amorphous InGaZnO4 of low density (5.24 g/cm³), O atom (bonded to 1 Ga and 2 Zn; 3.16 Å from the defect) at interstitial H (charge -1; as H on metal; nearest metals In at 1.9 Å, In at 2.1 Å, Ga at 3.1 Å, Ga at 3.1 Å and Zn at 3.4 Å); HSE06 on r2SCAN geometries (remark: such values missed their lab check; a learned potential made the glass; usually not the lowest form at this charge); quadrupole coupling C_Q of ¹⁷O 4.79 MHz